## Si(100)-(2×1) with OH-Si-Si-H dimers, all oriented the same way along the row, reaction O-H* + O-SiH2Cl* → (O)2SiH2* + HCl (later ligand exchange; following O-H* + SiH2Cl2 → O-SiH2Cl* + HCl; the grafted Si is bonded to one O of the surface), lateral cell area of 1.18 nm²
r2SCAN+rVV10 results
d(H–Cl) at the TS (bond formed): 1.88 Å
d(Si–O) at the TS (bond formed): 1.82 Å
R(O-H) in the transition-state geometry, bond broken: 1.02 Å
R(Si-Cl) in the transition-state geometry, bond broken: 2.54 Å
lower bound on the imaginary frequency of the transition state: 153 cm-1